Formula, Space group, System, Functional, Remark, Result
monoclinic Y2CrMoCSi2, "Cm, No. 8", -, r2SCAN meta-GGA, -, density of states within about 0.4 eV of the Fermi energy 0.374 states/eV per atom
Ir3Zn, I4/mmm, "(100) surface, 7.6 Å film", r2SCAN meta-GGA, -, γ_surf 2.65 J/m^2
stannite-type Cu2HgSnTe4, -, "Ca at the Cu position, 1 out of 8", HSE06 hybrid DFT, -, calculated widest band gap in the vicinity of the Fermi level 0.302 eV; calculated energy of the lowest unoccupied state relative to the highest occupied state 0.000 eV
monoclinic Y4N2STe2, "C2/m, No. 12", "(110)-oriented surface, d_slab = 11.1 Å", r2SCAN meta-GGA, -, ionization potential 4.98 eV
orthorhombic cesium potassium scandium telluride Cs3KSc4Te8, "Imm2, No. 44", -, BLYP, -, mh* (harmonic average over directions) 0.374 mₑ
Rh-Pt-In compound RhPt3In, -, "(001) slab, ~8 Å slab cut parallel to {110} of the tetragonal parent structure, with Al occupying the outermost In sites", optPBE-vdW, -, workfunction 5.38 eV
Mn2Fe2Co, Cm, -, BEEF-vdW, doubtful, calculated bandgap energy 0.00 eV
2H-aluminum phosphide, -, "(11-20)-oriented surface, d_slab = 3.9 Å", PET-OMAD-S+D3(BJ) (machine-learned potential), -, γ_surf 1.08 J/m^2
orthorhombic W-Mo compound W2Mo, "Cmcm, No. 63", "(001)-oriented surface, d_slab = 11.1 Å", PET-OMat-S (machine-learned potential), -, γ_surf 3.07 J/m^2
trigonal Hf6GeAs2, "P31m, No. 157", "neutral As-site vacancy, 27 atoms per supercell", WC, -, density of states within about 0.4 eV of the Fermi energy 0.541 states/eV per atom
monoclinic BaAgSbSe3, "P21/m, No. 11", "(001)-oriented surface, d_slab = 9.0 Å", HISS+SOC, -, ionization potential 5.99 eV
triclinic Ge6SSe3Te2, "P1, No. 1", "neutral Te-site vacancy (site 1 of 2), 36-atom supercell, referenced to the pure elements", MACE-MPA-0 (machine-learned potential), -, formation energy E_f 1.54 eV